Crystal	Space group	Theory	Result	expt.
fergusonite LaNbO4	C2/c	DFT-r2SCAN	lowest ω_opt(Γ) (< 0 if imaginary) 92.28 1/cm; average high-frequency dielectric constant 4.412; mean long-wavelength refractive index 2.100	refractive index 2.187 (fergusonite, single crystal, greatest principal value)
trigonal Cu₂GaAl₂	P3̄m1	DFT-r2SCAN	crystal density 5.707 g cm⁻³; mean nearest-neighbor separation 2.459 Å; a 4.092 Å; lattice parameter c 5.031 Å; average nearest-neighbor distance at the 11-coordinate Cu site 2.617 Å	-
hexagonal ordered TiSe₁.₅Te₀.₅	P6̄m2	PBEsol+DMFT	largest persistent d-electron local moment in the paramagnet 0.114 μ_B; largest instantaneous d-shell moment m_inst 1.569 μ_B; mass enhancement factor 1.116	-
monoclinic ordered Ba₂Si₀.₅Ge₀.₅Te₂Se₂	Pm	DFT-r2SCAN	crystal density 5.018 g cm⁻³; mean nearest-neighbor separation 2.653 Å; a 7.074 Å; b-axis lattice constant 7.689 Å; lattice parameter c 9.531 Å; conventional unit cell angle β 109.5 deg	-
TiNb	Fd-3m	LAK	calculated band gap 0.00 eV	-
trigonal CaTiTeO₆	P312	DFT-HSE06	calculated band gap 4.27 eV	-
monoclinic LiHClBr	Cm	MS-PBEl	volume per atom 25.3 Å3/atom	-
cubic W₃Cr	Pm3̄n	PET-OMAD-S (machine-learned potential)	bulk modulus B 291 GPa	-